First-principles data

Crystal; Space group; Functional; Result
Zr₂₀Sn₁₃; #10; DFT-r2SCAN; "nearest neighbours (Zr–Sn) 2.80 Å; nearest neighbours (Zr–Zr) 2.93 Å"
Lu3TaO7; Cmcm; DFT-r2SCAN; "nearest neighbours (Ta–O) 1.94 Å; nearest neighbours (Lu–O) 2.16 Å"